First-principles data

Crystal, Symmetry, Case, Functional, Remark, Result
ScPtNiGa, P63mc, "(10-10) surface, 7.2 Å film", hybrid DFT (HSE06), -, calculated energy gap 0.00 eV
Mg2ZnCoF8, P-1, -, MACE-MPA-0 (machine-learned potential), -, "speed of sound (shear waves, polycrystal) 3.439 km/s; ΘD (elastic) 501.0 K"
Ti3B4, C2/m, "Na substituting for Ti (7-fold site), 1 in 15", DFT (PBEsol), -, density of states within about 0.4 eV of the Fermi energy 0.425 states/eV per atom
Zr2CrZn, "P4/mmm, #123", "(110) facet, film 4.6 angstroms in thickness", PET-OMat-S (machine-learned potential), -, surface energy σ 1.50 J/m^2
Ru2O5, "C2/c, #15", "substitutional S on the O site (site 2 of 3), 1 out of 20", BLYP, doubtful: it includes the strain energy of another functional's geometry, substitution energy 1.65 eV
SnPt3S4Se4, "Cm, #8", "sheet, 1-layer", optB88-vdW, doubtful, electron affinity 4.96 eV
TaTi5, P6/mmm, -, EAM (force field), -, bulk modulus B0 115 GPa
MgCd2STe2, P3m1, "(11-20) surface, 6.6 Å film", DFT (PBEsol), -, ionization energy 5.61 eV
CaCu8As4, "I4/m, #87", "(101) facet, film 7.1 angstroms in thickness", hybrid DFT (HSE06), -, work function 4.88 eV
TaMoS2Te2, "Pm, #6", -, HSE03, -, density of states within about 0.4 eV of the Fermi energy 0.461 states/eV per atom
HgZn7S8, "Cm, #8", "neutral Hg on the Zn site (site 1 of 7), periodic cell with 32 atoms", hybrid DFT (HSE06), -, calculated largest energy gap near the Fermi level 2.484 eV; calculated energy gap between occupied and unoccupied states 2.484 eV
YCo2Si2, "I4/mmm, #139", -, DFT (PBEsol), -, formation energy per atom -0.90 eV per atom
Ti3VN4, "Cmmm, #65", "substitutional Mn on the vanadium site, 1 out of 4", DFT (r2SCAN), "doubtful: the cells may be in different spin or electronic states, so their differences needn't come from the stated change", lattice parameter a 5.968 Å; b lattice parameter 8.437 Å; lattice constant c 2.999 Å; average of the 6 shortest interatomic distances from the doping site 2.159 Å; per-atom volume change ΔV/V0 1.973 %
Mg4In3Al, "P4/mmm, #123", -, DFT (PBEsol), -, density of states within about 0.4 eV of the Fermi energy 0.386 states/eV per atom
A15 Nb3Ge, -, "substitutional Li on the Nb site, 1 out of 24", DFT (r2SCAN), -, substitution energy 0.66 eV
MgGaAlSe3Te, "P1, #1", "neutral Ga on the Te site, periodic cell with 35 atoms", TPSS, -, total spin moment per cell 1 μB; largest local spin magnetic moment μ_spin 0.204 μB
SrPt2In2, "P-1, #2", "substitutional Ga on the In site (4-fold site), 1 out of 12", MACE-MPA-0 (machine-learned potential), -, substitution energy -0.18 eV
PtTe2, P-3m1, -, vdW-DF-cx, -, density of states within about 0.4 eV of the Fermi energy 0.382 states/eV per atom
Y4Ni3RuGa, "Cm, #8", -, DFT (r2SCAN), -, formation energy per atom -0.48 eV per atom
Sn2Ge3, "C2/m, #12", "neutral Ge-site vacancy (site 3 of 3), periodic cell with 30 atoms", hybrid DFT (HSE06), -, density of states within about 0.4 eV of the Fermi energy 0.203 states/eV per atom
Ti2Pt9In, P4/mmm, "neutral Pt vacancy (site 4 of 4), 24-atom cell", OFR2, -, density of states within about 0.4 eV of the Fermi energy 0.434 states/eV per atom
Al6C3N2, "R-3m, #166", "substitutional Re on the Al site (next to 1 N), 1 out of 24", HSEsol, doubtful, total spin moment per cell 0.500 μB
Au2AgIn2Sn, "P-4m2, #115", "neutral In on the Ag site, periodic cell with 24 atoms", HISS, doubtful, density of states within about 0.4 eV of the Fermi energy 0.275 states/eV per atom
Ba2NiF6, -, "(0001) film, ≈9-Å-thick layer with the outermost Ba substituted by Ca, indices in the ordered crystal's lattice basis", hybrid DFT (HSE06), -, ionization energy 7.70 eV
LaY2In9, "P4/mmm, #123", "substitutional Zr on the Y site, 1 out of 4", DFT (r2SCAN), -, lattice parameter a 4.642 Å; lattice constant c 13.92 Å; average of the 12 shortest interatomic distances from the doping site 3.220 Å; per-atom volume change ΔV/V0 -1.445 %
SrHOBr, "P63mc, #186", "(11-20) facet, film 10.4 angstroms in thickness", SevenNet-0 (machine-learned potential), -, surface energy σ 0.36 J/m^2
Bi3AsS6, Cmc21, "Sb substituting for S (next to 1 As and 3 Bi), 1 in 24", BEEF-vdW, doubtful, calculated largest energy gap near the Fermi level 0.542 eV
InGeI3, "Cmcm, #63", "(110) facet, film 12.4 angstroms in thickness", DFT (r2SCAN), "doubtful: the cells may differ in a second way, such as a distortion that only some of them made, so their differences needn't come from the stated change", electron affinity 3.81 eV
CsAgCl3, I4/mmm, "neutral Ag vacancy (6-fold site), 40-atom cell, from the pure elements", DFT (LDA), doubtful: it includes the strain energy of another functional's geometry, defect formation enthalpy ΔHf 1.41 eV
CrMnRuSb, "F-43m, #216", "(110) facet, film 6.5 angstroms in thickness", DFT (r2SCAN), -, work function 4.23 eV
Y2PdGe, "Amm2, #38", "(010) facet, film 11.6 angstroms in thickness", DFT (r2SCAN), -, average nearest-neighbor distance 2.807 Å; extent of the slab's atomic coordinates along the surface normal 9.894 Å; min. internuclear distance 2.536 Å
SrMg2InSn, I4mm, "La substituting for Sr, 1 in 9", AM05, doubtful: it includes the strain energy of another functional's geometry, substitution energy 0.13 eV